Simulation summary

a-Al2O3 slab with 7.2 surface OH per nm², reaction O-H* + SiMe2(nBu)(NMe2) → O-SiMe2(nBu)* + HNMe2 (SiMe2(nBu)(NMe2) = butyl(dimethylamino)dimethylsilane), lateral cell area 2.22 nm², under 10 Pa of gas by transition-state theory on rev-vdW-DF2//r2SCAN+rVV10 (remark: this method missed its lab check on sticking probabilities; a lower path may exist; one patch of a glass that a learned potential made; the slab has a lower form) → log10 of the net rate per site in s⁻¹ at 150 °C, ignoring competing reactions -2.8, log10 of the net rate per site in s⁻¹ at 250 °C, ignoring competing reactions -3.2, log10 of the net rate per site in s⁻¹ at 350 °C, ignoring competing reactions -3.4, log10 of the net rate per site in s⁻¹ at 450 °C, ignoring competing reactions -3.6
gallium arsenide (GaAs), C interstitial, charge 0, spin 1, about Cs symmetry, nucleus: As with 4 Ga at 2.42 to 2.46 Å, 4.92 Å from the atom with the most spin, mean of 2 alike by r2SCAN on HSE06 geometries → ⁷⁵As nuclear quadrupole coupling constant 16.1 MHz, integrated spin magnetization in the atom's Voronoi volume 0.033 electrons
SiCl2(ads) → SiCl(ads) + Cl(ads) on Si-terminated NiSi2(111) by rev-vdW-DF2 (remark: this method missed its lab check) → reaction barrier measured from the adsorbed reactant 0.19 eV, transition-state energy relative to the gas-phase reactant -1.57 eV
aqueous-phase [Fe(NH2OH)(H2O)5]3+, octahedral, sextet, ligand bound by 1 O on N, protonated at amine N; ligand, in any protonation state: hydroxylamine by B3LYP-D4/C-PCM with no outer waters → bond length from Fe to the ligand's O on N 1.902 Å, shortest Fe–OH2 bond length 2.050 Å, maximum Fe–O distance to coordinated water 2.097 Å
Ti(cyclo[CCHCHCHCH]) adsorbed on Si-terminated C54-TiSi2(111) precovered with 2.2 Ti(Cp) per nm², periodic surface cell of 1.82 square nanometres by RPBE//rev-vdW-DF2 (remark: the same calculation in rev-vdW-DF2 missed its lab check on clean surfaces) → energy of formation from Ti(s), CH4(g) and H2(g) 6.65 eV
gas-phase dissociative ionization e⁻ + Al(nPr)Cl2 → Al(nPr)Cl + Cl⁺ + 2 e⁻ by r2SCAN-D4//ωB97X-D3(BJ) (remark: not checked against measurements) → 0 K thermochemical threshold energy 18.04 eV
aluminum nitride (AlN), H–vacancy defect pair (H_{i}–V_{Al}), charge +1, spin 3/2, about Cs symmetry, nucleus: Al with 4 N at 1.87 to 1.90 Å, 1.9 Å from the atom with the most spin, mean of 2 alike by HSE06 (remark: a state with opposed spins is lower; the ground state is unsure; the isotropic part lacks core polarization) → isotropic hyperfine parameter a for ²⁷Al -8.59 MHz, axial hyperfine coupling constant b of ²⁷Al with A∥ = a + 2b 0.44 MHz
bare (100) face of silicon (asymmetric dimers, p(2×2) periodicity) versus noncrystalline Al2O3 carrying 7.2 OH groups per square nanometre, initial uptake of BCl3 with no inhibitor, precursor pressure at the surface 10 Pa by transition-state theory on r2SCAN+rVV10 (no better than guessing on published processes) (remark: this method missed its lab check on sticking probabilities; first steps on ideal surfaces, not a film's selectivity; one patch of a glass that a learned potential made; the limits are for a further step that takes 1 s or no time; the slab has a lower form; this approach missed its lab check on selectivity; uptake on bare Si may be too high) → decadic logarithm of the rate of uptake on adsorbate-free Si normalised to that on Al2O3 (lower bound, 500 °C) -1.4, decadic logarithm of the rate of uptake on adsorbate-free Si normalised to that on Al2O3 (lower bound, 600 °C) -3.0, upper limit on the base-10 logarithm of the ratio of precursor uptake rates on bare silicon versus Al2O3 at 500 °C 0.0, upper limit on the base-10 logarithm of the ratio of precursor uptake rates on bare silicon versus Al2O3 at 600 °C 0.0
4H-CSi in P63mc, Sb substituting for Si, lattice site of multiplicity 2 and Wyckoff letter b, bonded to 4 C, bond lengths averaging 1.89 Å by HSE06 (remark: a further charge may be stable; this method missed its lab check) → highest stable charge q 1 e, lower end of the stable charge-state range 0.00 e
InP (F-43m) at a substitutional Si doping level of 6.1×10²⁰ cm⁻³ (P-site dopant fraction x = 3.12%), neutral dopants in a periodic supercell, lattice constants fixed at the undoped r2SCAN+rVV10 values, without SOC by TASK on r2SCAN geometries (remark: not checked against measurements) → change in VBM energy due to doping, with the host atom cores as reference 0.155 eV, unfolded spectral weight of the valence band maximum 89 %, Si character at the top of the valence band 5.9 %, CBM shift upon doping, with host-core alignment 0.082 eV, CBM spectral weight 96 %, CBM weight on Si 0.7 %
amorphous gallium zinc oxide with an atomic Ga:Zn ratio of 1:5, O atom (bonded to 1 Ga and 2 Zn at 1.85 to 1.91 Å), defect-free, melt-quenched sample 2 by r2SCAN with semicore states (remark: such values missed their lab check; a learned potential made the glass) → ¹⁷O quadrupolar coupling constant C_Q 5.15 MHz
C diffusion along the Σ = 5 symmetrical [001] tilt boundary on the (310) plane in body-centred cubic Nb by PBEsol (remark: the same calculation in r2SCAN missed its lab check) → [001] diffusion activation energy, migration plus any defect formation 1.60 eV, [1-30] diffusion activation energy, migration plus any defect formation 1.60 eV, activation energy difference relative to bulk diffusion, along the easiest direction 0.16 eV, activation energy in the easiest direction minus the bulk value, plus the segregation energy -1.17 eV
amorphous InGaZnO4 cooled from the melt at 270 K/ps, O atom (bonded to 2 In, 1 Ga and 1 Zn; 2.64 Å from the defect) at interstitial H (charge +1; as a hydroxyl; nearest metals Zn at 2.6 Å, Ga at 2.7 Å, In at 2.7 Å, Zn at 2.7 Å and Zn at 2.8 Å) by r2SCAN (remark: not checked against measurements; a learned potential made the glass; without the cell's charged background, about 0.2 eV higher per unit of positive charge; with the core hole its sign may differ) → O 1s binding energy shift without final-state effects, relative to the O average in the defect-free film -0.06 eV, defect-induced initial-state shift in the O 1s binding energy of the same atom 0.02 eV
freestanding (010)-oriented ZrO2 thin film 2 cation layers thick, cut from the ferroelectric orthorhombic Pca2_1 phase, bulk P along [001], H2O surface density of 2 per 27 Å² on each of the two faces by r2SCAN+rVV10 (remark: not checked against measurements) → cation sublattice layer spacing L1–L2 (L1 at the surface, both faces averaged) 2.323 Å
reaction SiHOCH(CH2N(CH3)2)(CH3)* → dmap* + SiH* on Ni/Si-terminated NiSi(010) (axes b < a < c), dmap: 1-dimethylamino-2-propoxide by RPBE//rev-vdW-DF2 (remark: not checked against measurements) → reaction energy for separately adsorbed reactants and products -0.47 eV
thermal ALD of Mo on Mo(321) from MoH2Cp2, then H2O, doses: 10 Pa for 2 s then 100 Pa for 10 s, with 5 s purges by a mean-field microkinetic model on r2SCAN+rVV10//rev-vdW-DF2 (worse than guessing on published processes) (remark: this model missed its lab check; every site acts as a step edge in the model; the precursor already loosens a ligand as it lands; the model has no sink for the precursor's carbon, so any that stays limits growth; saturation is unsure, as dense layers rebuild the surface) → ALD window start temperature (temperature scan 50 to 400 °C) 350 °C
hafnium zirconium oxide (HfZrO4) in P-1, Cu interstitial, alloy with an ordered atomic arrangement by r2SCAN → minimum Cu–O interatomic distance in charge state +3 1.83 Å, minimum Cu–O interatomic distance in charge state +2 1.92 Å, minimum Cu–O interatomic distance in charge state -1 1.95 Å
amorphous SiO2 with 4.1 OH per nm², reaction Mo(CO)6 → Mo(CO)5* + CO at a full inhibitor layer of acetic acid (bound by AcOH + OH* → C2H3O2* + H2O; 3.4 per nm²), less one molecule per cell,, 1.45 nm² cell, gas at 10 Pa by transition-state theory on HSE06-D3(BJ)//r2SCAN+rVV10 (remark: not checked against measurements; one patch of a glass that a learned potential made; the slab has a lower form; with estimated vibrations) → log10 of the net rate per site in s⁻¹ at 150 °C, ignoring competing reactions -8.7, log10 of the net rate per site in s⁻¹ at 250 °C, ignoring competing reactions -6.9, log10 of the net rate per site in s⁻¹ at 350 °C, ignoring competing reactions -5.7
S-substitutional I in freestanding ML 2H-MoS2 by r2SCAN+rVV10 (remark: such values missed their lab check) → trap level Et − Ev (+1/0) 1.07 eV, trap depth Ec − Et (+1/0) 0.69 eV, ε(+1/0) − E_vac -5.09 eV, trap level Et − Ev (0/-1) 1.93 eV, trap depth Ec − Et (0/-1) -0.16 eV, ε(0/-1) − E_vac -4.23 eV
gaseous Hdmae, name: 2-dimethylaminoethanol by r2SCAN-D4//ωB97X-D3(BJ) (remark: this method's mean absolute error is over its lab check's limit) → vertical ionization energy 8.44 eV
Si(100)-(2×1), with one H on each dimer atom, etch step (*Ge)2(*GeH)SiH + H2O2(g) → (*Ge)(*GeH)SiH(OH) + *Ge(OH) (H2O2 breaking the Si-Ge back bond; Ge in place of three of the site's Si neighbours), 1.18 nm² cell by HSE06-D3(BJ)//r2SCAN+rVV10 (remark: not checked against measurements) → adsorption energy before reaction (negative if bound) -0.26 eV, energy of reaction, separated reactants to product -3.55 eV
N-doped (10-12)[1-210] symmetric tilt grain boundary in hcp Ru, interstitial site, solute coverage 1.46 atoms/nm² by LAK + Landauer transport (remark: the same calculation in r2SCAN missed its lab check on pure metals' clean boundaries; may not be converged) → increase in resistance-area product over the clean boundary -0.040 fΩ m², areal resistance 0.510 fΩ m², mean probability of electron backscattering at the interface 47.2 %, area-normalised Landauer conductance, G/A 0.9239 ×10¹⁵ S/m²
aluminum antimonide (AlSb) in F-43m, 1/6[11-2](111) slip, twinning GSFE path, glide set, starting from a crystal with an intrinsic stacking fault on the adjacent plane by LDA on r2SCAN geometries (remark: not checked against measurements) → unstable stacking-fault energy with the perfect crystal as zero, atoms relaxed only normal to the slip plane 1136 mJ/m², total fault energy after complete slip with respect to the perfect lattice (normal relaxation only) 21.4 mJ/m²
fivefold site of GaF3(01-12), top Ga atom (originally bonded to 5 F) carrying 3 NMe2 (the surface has 3 F fewer), in-plane supercell area: 2.01 nm2 by r2SCAN+rVV10 (remark: a state may be metastable) → Bader charge on Ga 1.80 e, total Bader charge of the ligands -1.15 e, Ga atom outward displacement 2.50 Å, number of surface atoms still bonded to the Ga atom 0.0